We ran r2SCAN ΔSCF on r2SCAN+rVV10 geometries on a surface Cu atom (bonded to 9 Cu, and to F of the adsorbate; level with the adsorbate-free surface's top heavy atom; one of 6 alike) beside reacted SF6 (split into F3S (with no bond to the surface) and 3 × F (on Cu)) on clean Cu(111) (θ = 1.14 nm⁻²) (remark: its lab check passed, but had no case like this; other products may be lower) and found that its BE(Cu 2p3/2) relative to the Fermi edge with single-line experimental calibration is 932.41 eV, its ΔBE(Cu 2p3/2) vs. the substrate peak is -0.39 eV, its Cu 2p3/2 initial-state shift vs. the substrate line is -0.47 eV and its final-state contribution to the Cu 2p3/2 core-level shift relative to the substrate peak is 0.08 eV.